{"compound": "AlN (aluminum nitride)", "system": "complex of an Y substitutional on Al and a Ti substitutional on Al (Y_{Al}–Ti_{Al}), charge -1, spin 1, about Cs symmetry, nucleus: Al with 4 N at 1.81 to 1.92 Å, 3.32 Å from the atom with the most spin, mean of 2 alike", "method": "HSE06", "remark": "the isotropic part lacks core polarization", "principal ²⁷Al hyperfine value (smallest in size) [MHz]": 8.11, "principal ²⁷Al hyperfine value (middle in size) [MHz]": 8.27, "principal ²⁷Al hyperfine value (largest in size) [MHz]": 10.1}